DFT results

Formula	Symmetry	Method	Result
Rb2MgGeCl6	P21	r2SCAN+rVV10	ΔH$_{f}$ -1.90 eV per atom
TaNb$_{4}$Te$_{4}$	P-1	r2SCAN, from the Fermi surface	mean plasma energy ħω_p 1.57 eV
BaNbS3	P63/mmc	r2SCAN+rVV10	volumetric mass density 4.66 g cm⁻³; E$_{coh}$ per atom 5.41 eV per atom; N(E$_{F}$) 0.26 per eV per atom
Zr$_{2}$SnB$_{2}$	P-6m2	a learned potential, quasi-harmonic to first order, on a structure that the potential relaxed and DFT didn't	average linear thermal expansion coefficient at room temperature (machine-learning potential) 6.6 ppm/K; average linear CTE (300–1000 K, MLIP) 7.7 ppm/K; mean Grüneisen constant at room temperature using a machine-learned force field 1.47; constant-volume temperature derivative of pressure at room temperature from a machine-learned force field 3.20 MPa/K; linear thermal expansion coefficient along the a axis at room temperature from a machine-learning potential 6.9 ppm/K; MLIP-predicted axial thermal expansion coefficient α$_{b}$ at room temperature 6.9 ppm/K
LiWO$_{3}$(OH)·H$_{2}$O	P1	r2SCAN+rVV10	volumetric mass density 4.83 g cm⁻³; E$_{coh}$ per atom 4.89 eV per atom
CsIn$_{3}$	P6$_{3}$/mmc	r2SCAN+rVV10	magnetization M 0.00 μB/atom
CsSbO$_{2}$	P2$_{1}$/m	HSE06+D3	theoretical VBM–CBM gap 3.73 eV
ZrTi3As2	P4/mmm	r²SCAN	resistivity ρ at 300 K 24.8 micro-ohm cm